First-principles data

rev-vdW-DF2 predicts that the reaction Al(CH3CH(CH3)O)(CH3)2* → Al(CH3CH(CH3)O)(CH3)* + CH3* on Al-terminated γ-TiAl(110) has a TS Al···C distance (bond cleavage) of 2.52 Å, an absolute value of the transition-state imaginary frequency, frozen slab of 31 cm-1, a transition-state net Bader charge of the adsorbate of -1.13 e and an E_ZPE(TS) − E_ZPE(IS) of -0.01 eV. rev-vdW-DF2 predicts that Al(C2H5)3Cl* → Al(C2H5)2Cl* + C2H5* on Al-terminated θ-CuAl2(001) has a TS Al···C distance (bond cleavage) of 3.13 Å, an absolute value of the transition-state imaginary frequency, frozen slab of 55 cm-1, a transition-state net Bader charge of the adsorbate of -0.96 e and an E_ZPE(TS) − E_ZPE(IS) of 0.01 eV. rev-vdW-DF2 gives the elementary step Al(C2H5)Cl2* → AlCl2* + C2H5* on IrAl(110) with mixed Al/Ir termination (remark: an earlier saddle may be higher) a TS Al···C distance (bond cleavage) of 2.85 Å, an absolute value of the transition-state imaginary frequency, frozen slab of 41 cm-1, a transition-state net Bader charge of the adsorbate of 0.31 e and an E_ZPE(TS) − E_ZPE(IS) of 0.00 eV. rev-vdW-DF2 predicts that the reaction Al(CH3CH(CH2)CH3)(Cp)* → Al(CH3CH(CH2)CH3)* + (Cp)* on Al/Rh-terminated RhAl(110) has a TS Al···C distance (bond cleavage) of 2.90 Å, an absolute value of the transition-state imaginary frequency, frozen slab of 101 cm-1, a transition-state net Bader charge of the adsorbate of 0.54 e and an E_ZPE(TS) − E_ZPE(IS) of -0.01 eV. rev-vdW-DF2 predicts that the reaction Al(CH3CH(CH2)CH3)(EtCp)* → Al(EtCp)* + CH3CH(CH2)CH3* on Al/Co-terminated CoAl(110) has a TS Al···C distance (bond cleavage) of 2.44 Å, an absolute value of the transition-state imaginary frequency, frozen slab of 91 cm-1, a transition-state net Bader charge of the adsorbate of -0.21 e and an E_ZPE(TS) − E_ZPE(IS) of -0.06 eV. rev-vdW-DF2 gives the reaction AlH(EtCp)* → AlH* + (EtCp)* on Al-terminated RuAl(100) (remark: DFT didn't follow the whole path) a TS Al···C distance (bond cleavage) of 2.49 Å, an absolute value of the transition-state imaginary frequency, frozen slab of 55 cm-1, a transition-state net Bader charge of the adsorbate of -0.97 e and an E_ZPE(TS) − E_ZPE(IS) of -0.06 eV. rev-vdW-DF2 predicts that the reaction Al(CH3CH(CH2)CH3)3* → Al(CH3CH(CH2)CH3)2* + CH3CH(CH2)CH3* on Al-terminated Al3Ta(110) has a TS Al···C distance (bond cleavage) of 2.57 Å, an absolute value of the transition-state imaginary frequency, frozen slab of 65 cm-1, a transition-state net Bader charge of the adsorbate of -0.66 e and an E_ZPE(TS) − E_ZPE(IS) of 0.00 eV. rev-vdW-DF2 predicts that Al(CH3CH(CH2)CH3)2(Cp)* → Al(CH3CH(CH2)CH3)(Cp)* + CH3CH(CH2)CH3* on the Al/Ni-terminated NiAl(110) surface (remark: the saddle has no imaginary mode on a rigid slab) has a TS Al···C distance (bond cleavage) of 2.16 Å, a transition-state net Bader charge of the adsorbate of -0.16 e and an E_ZPE(TS) − E_ZPE(IS) of 0.01 eV. rev-vdW-DF2 predicts that the elementary step AlH(CH3)2Br* + TiBr3* → Ti(CH3)Br3* + AlH(CH3)Br* on Al-terminated Al3Ti(110) (remark: the program warned about an electronic state) has a TS Al···C distance (bond cleavage) of 2.59 Å, a r(C···Ti) of the newly forming bond in the transition structure of 3.31 Å, an absolute value of the transition-state imaginary frequency, frozen slab of 59 cm-1, a transition-state net Bader charge of the adsorbate of -2.41 e and an E_ZPE(TS) − E_ZPE(IS) of 0.00 eV. rev-vdW-DF2 predicts that ligand loss from Al(CH3CH(CH2)CH3)2* to give Al(CH3CH(CH2)CH3)* and CH3CH(CH2)CH3* on aluminum/scandium-terminated Al3Sc(111) has a TS Al···C distance (bond cleavage) of 3.18 Å, an absolute value of the transition-state imaginary frequency, frozen slab of 74 cm-1 and an E_ZPE(TS) − E_ZPE(IS) of -0.06 eV.